compound	case	theory	remark	shift of the vacuum level from the unmodified surface (against the potential deep in the slab) [eV]
initially bare rutile SnO2(110), after replacing 4.7 O per nm² by S	1.29 nm² cell	r2SCAN+rVV10	sensitive to the slab's thickness	-0.47
initially bare Ge(100), with buckled dimers (p(2×2)), after adsorbing 0.8 HCl per nm²	1.28 nm² cell	rev-vdW-DF2//r2SCAN+rVV10	r2SCAN+rVV10 missed its lab check on level shifts	0.28